When the reaction cyclo[CH(O)CHCHCHCH]* → cyclo[CCHCH(O)CHCH]* + H* on Ru(10-11) is calculated with rev-vdW-DF2 (remark: this method missed its lab check), the E_TS − E_IS, with the adsorbed reactant as initial state is 0.61 eV.